Within r²SCAN+rVV10, Sn₂RbF₅ (I4/mmm) is found to have a ρ_calc of 5.09 g cm⁻³, a decomposition energy (negative if stable) of 11 meV per atom and a cohesive energy per atom of 4.15 eV/atom.